L12 FePd3, +2.4% biaxial strain in the (001) plane by WC => D(E) averaged from about 0.2 eV below to about 0.2 eV above E_F 0.832 states/eV per atom, mean magnitude of the group velocity on the Fermi surface 3.121 10⁵ m/s, spin polarization around the Fermi energy -44.75 %, maximum local spin moment 3.338 μB [observed: unstrained FePd3 (Pm-3m): ordered moment = 2.86 μB (for Fe, ordered alloy, neutron diffraction)]